DFT results

When Sc2GaAlN4 [P4/mmm] (at 1.5 GPa) is calculated with HSE12, the calculated band gap is 2.01 eV. When CaZrPbO₅ (calcium zirconium lead oxide) [P1̄] (+2.4% uniaxial strain along [100]) is calculated with rev-vdW-DF2, the calculated band gap is 1.47 eV. We ran r²SCAN on BaSrZnGe (barium strontium zinc germanide) [Amm2] (on the lattice of BaSrSnGe) and found that its calculated band gap is 0.00 eV. We ran LDA on the Ti-Cu-Pd compound Ti₃Cu₂Pd [P4/mmm] (on the lattice of Ti3Ir2Pd) and found that its calculated band gap is 0.00 eV. We ran HSE06 on Cd₂MnI₂Cl₄ [C2/m] and found that its calculated band gap is 3.69 eV. We ran LDA on 2H-TaS2 [P63/mmc] (+3% uniaxial strain along [11-20]) and found that its calculated band gap is 0.00 eV. We ran rVV10 on SeF₄ [P2₁] and found that its calculated band gap is 4.41 eV. When MgPb₂S₂Se [I4/mmm] (at 8 GPa) is calculated with HSE06, the calculated band gap is 1.31 eV. We ran HSE12s on ordered Sc₀.₇₅Al₀.₂₅N [I4/mmm] (at 5 GPa) and found that its calculated band gap is 1.54 eV. When the Zr-Au-Al compound ZrAuAl [P6₃/mmc] (+3% uniaxial strain along [11-20], other dimensions held) is calculated with r²SCAN, the calculated band gap is 0.00 eV. We ran HSE06 on Mg2Ru2O8ClF [Cm] (remark: doubtful: it relaxed to a cell whose proportions differ from the given one's by over 8%) and found that its calculated band gap is 1.35 eV. Experiment gives MgSe (zinc blende, F-43m) a band gap of 4.05 eV (300 K). When wurtzite MgSe is calculated with GW (G0W0 from r2SCAN), the calculated band gap is 4.49 eV. When BeH2 [I-42d] is calculated with B1WC, the calculated band gap is 5.21 eV. When HfRuI₆ (hafnium ruthenium iodide) [P3̄1m] (+1.5% biaxial strain in the (0001) plane) is calculated with LDA, the calculated band gap is 1.07 eV. We ran HSE06 on ordered Mg₀.₅Cd₀.₅S₀.₅Te₀.₅ [P3m1] (-0.5% uniaxial strain along [0001]) and found that its calculated band gap is 1.57 eV. We ran HSE06 on SnSi₅ (tin silicide) [P3m1] and found that its calculated band gap is 0.58 eV. We ran HSE06 on the Sr-Ca-Zn compound SrCa₂Zn [P4mm] and found that its calculated band gap is 0.00 eV. When K2Au2SeS [Pmc21] is calculated with evGW0@r2SCAN, the calculated band gap is 3.53 eV. Measurements on In (I4/mmm) find a band gap of 0 eV (a metal, no gap). We ran HSE06 on In [Pm3̄n] and found that its calculated band gap is 0.00 eV. We ran HSE06 on InGaAlAs₃ (indium gallium aluminum arsenide) [Pmm2] and found that its calculated band gap is 1.33 eV. We ran HSE06 on Mo₄GaGe (molybdenum gallium germanide) [P4/mmm] and found that its calculated band gap is 0.00 eV. When Sc₂CrAuC (scandium chromium gold carbide) [P4/mmm] (at 4 GPa) is calculated with GGA-PBEsol, the calculated band gap is 0.00 eV. We ran mBEEF on ordered Ga₀.₆₂₅Al₀.₃₇₅Sb₀.₅As₀.₅ [Amm2] (-3% uniaxial strain along [100]) and found that its calculated band gap is 0.38 eV. When MgCN2 [R-3m] (+0.75% shear strain between [11-20] and [1-100]) is calculated with GW (G0W0 from r2SCAN), the calculated band gap is 6.53 eV.